Task: estimate the r2SCAN+rVV10 result for KLaCdAs₂ (No. 36) (remark: without LO-TO splitting).
Answer: top zone-centre optical mode 187 cm^-1

Q: What does optB86b-vdW give for Ta₂TeSe (No. 187)?
A: The volume per atom is 19.4 Å³/atom.

Task: estimate the r2SCAN result for Ru3P2 (P-3m1).
Answer: ΔHf -0.55 eV/atom

Task: estimate the r2SCAN result for MnCrS₂ (No. 59).
Answer: ρ_calc 4.25 g/cc, formation energy with respect to competing phases 72 meV/atom, cohesive energy (E_coh) 4.10 eV/atom and N(EF) 0.51 per eV per atom